First-principles data

compound; case; theory; remark; distance from Al to its nearest bonded O neighbour [Å]; longest Al–O bond length [Å]; bond length between surface Al and adsorbate N [Å]
amorphous Al2O3 with 7.2 OH per nm²; "surface Al atom (bonded to 5 O, and to N of the adsorbate; 2.0 Å below the adsorbate-free surface's top heavy atom) beside intact adsorbed N2H4, coverage 0.90 per nm²"; r2SCAN+rVV10; "one small patch, and a learned potential made the glass; the surface is metastable, as it has a lower form"; 1.82; 2.06; 2.07